DFT results

Within DFT-HSE06, a substitutional N impurity at the O site (NO) in hafnium dioxide (HfO2) in Pca2_1 (substitutional site 4a, first coordination shell 3 × Hf and 1 × O, average site-to-neighbour distance 2.21 Å) is found to have a dNN(N–O) at q = +2 of 1.39 Å, a nitrogen displacement from the lattice site in the +2 charge state of 0.99 Å, a dNN(N–O) at q = +1 of 1.52 Å, a nitrogen displacement from the lattice site in the +1 charge state of 0.36 Å, a dNN(N–Hf) at q = 0 of 2.10 Å and a nitrogen displacement from the lattice site in the 0 charge state of 0.02 Å.
A substitutional N impurity at the O site (NO) in hexagonal lanthanum(III) oxide (substitutional site 1a, first coordination shell 6 × La and 6 × O, average site-to-neighbour distance 2.94 Å) was studied in DFT-r2SCAN (remark: this charge state isn't settled), where its dNN(N–O) at q = +3 equals 1.27 Å, its nitrogen displacement from the lattice site in the +3 charge state equals 0.27 Å, its dNN(N–O) at q = +2 equals 1.38 Å and its nitrogen displacement from the lattice site in the +2 charge state equals 0.15 Å.
A N interstitial (N_i) in cubic cerium(IV) oxide was studied in DD-RSH-CAM, where its dNN(N–O) at q = +3 equals 1.24 Å, its dNN(N–O) at q = +2 equals 1.34 Å, its dNN(N–O) at q = +1 equals 1.42 Å, its dNN(N–O) at q = -1 equals 1.39 Å and its dNN(N–O) at q = -3 equals 2.53 Å.
A N interstitial (N_i) in alpha-aluminium oxide in R-3c was studied in DFT-r2SCAN, where its dNN(N–O) at q = +3 equals 1.44 Å and its dNN(N–O) at q = +1 equals 1.27 Å.
A substitutional N impurity at the O site (NO) in anatase titania was studied in DFT-HSE06, where its dNN(N–O) at q = +5 equals 1.24 Å, its nitrogen displacement from the lattice site in the +5 charge state equals 1.20 Å, its dNN(N–O) at q = +4 equals 1.33 Å, its nitrogen displacement from the lattice site in the +4 charge state equals 1.18 Å, its dNN(N–Ti) at q = -1 equals 1.87 Å and its nitrogen displacement from the lattice site in the -1 charge state equals 0.01 Å.
A substitutional N impurity at the O site (NO) in monoclinic zirconium oxide (Wyckoff 4e, neighbour shell 3 × Zr + 1 × O, d_avg = 2.21 Å) was studied in DD-RSH-CAM, where its dNN(N–O) at q = +2 equals 1.36 Å, its nitrogen displacement from the lattice site in the +2 charge state equals 0.73 Å, its dNN(N–O) at q = +1 equals 1.46 Å, its nitrogen displacement from the lattice site in the +1 charge state equals 0.56 Å, its dNN(N–Zr) at q = 0 equals 2.12 Å and its nitrogen displacement from the lattice site in the 0 charge state equals 0.05 Å.
Within DFT-r2SCAN, a N interstitial (N_i) in indium gallium zinc oxide (ZnInGaO4) in R3m is found to have a dNN(N–O) at q = +3 of 1.25 Å, a dNN(N–O) at q = +2 of 1.35 Å, a dNN(N–O) at q = +1 of 1.28 Å and a dNN(N–O) at q = 0 of 1.34 Å.
A substitutional N impurity at the O site (NO) in tetragonal barium titanium oxide in P4mm (substitutional on Wyckoff letter c (multiplicity 2), titanium coordination number 2, mean neighbour distance 1.99 Å) was studied in DFT-HSE06 (remark: the perfect host is probably unstable at 0 K), where its dNN(N–O) at q = +5 equals 1.22 Å, its nitrogen displacement from the lattice site in the +5 charge state equals 1.06 Å, its dNN(N–O) at q = +4 equals 1.29 Å, its nitrogen displacement from the lattice site in the +4 charge state equals 1.64 Å, its dNN(N–O) at q = +3 equals 1.41 Å and its nitrogen displacement from the lattice site in the +3 charge state equals 1.46 Å.
A N interstitial (N_i) in rhombohedral yttrium oxyfluoride was studied in DD-RSH-CAM, where its dNN(N–O) at q = +3 equals 1.23 Å, its dNN(N–O) at q = +2 equals 1.33 Å, its dNN(N–O) at q = +1 equals 1.44 Å and its dNN(N–O) at q = -1 equals 1.46 Å.
Within DFT-r2SCAN, a N interstitial (N_i) in B-tantalum(V) oxide (remark: this charge state isn't settled) is found to have a dNN(N–O) at q = +3 of 1.26 Å, a dNN(N–O) at q = -1 of 1.46 Å and a dNN(N–Ta) at q = -3 of 2.11 Å.
Within DFT-HSE06, a N interstitial (N_i) in rutile germanium oxide in P4_2/mnm is found to have a dNN(N–O) at q = +1 of 1.19 Å, a dNN(N–O) at q = 0 of 1.28 Å and a dNN(N–O) at q = -1 of 1.38 Å.
Within DD-RSH-CAM, a N interstitial (N_i) in HZO (HfZrO4) in P2_1 (atomically ordered alloy) is found to have a dNN(N–O) at q = +3 of 1.38 Å, a dNN(N–O) at q = +1 of 1.38 Å, a dNN(N–O) at q = 0 of 1.34 Å, a dNN(N–O) at q = -1 of 1.44 Å and a dNN(N–Zr) at q = -3 of 2.05 Å.